Simulation summary

We ran r²SCAN on tetragonal MoSn2 (#140) and found that its C11 is 242 GPa, its C12 is 57.4 GPa, its C13 is 72.0 GPa, its C33 is 259 GPa, its C44 is 78.1 GPa and its C66 is 83.9 GPa.
When triclinic C10H10Br2Cu2N2 (#2) is calculated with r2SCAN+rVV10, the C11 is 20.8 GPa, the C12 is 12.2 GPa, the C13 is 11.5 GPa, the C22 is 27.5 GPa, the C23 is 19.8 GPa and the C33 is 46.1 GPa.